Computed values

LaRhPdIn2 in P4/nmm, (100) surface, 9.1 Å film
functional: vdW-DF3-opt1
N(E) within ~0.2 eV of EF: 0.623 states/eV per atom

Sr2Ca6Ir in Fm-3m, Zr substituting for Ca, 1 in 24
functional: HSE06 hybrid DFT
substitution energy: 1.16 eV